DFT results

Compound, Space group, Theory, Remark, Conduction-band effective mass [mₑ]
monoclinic HfK2O6Zr, Cm, GGA-PBEsol, -, 1.08
monoclinic Cl12InK2ScZn2, C2, GGA-PBEsol, doubtful: two programs disagree under PBEsol, 1.11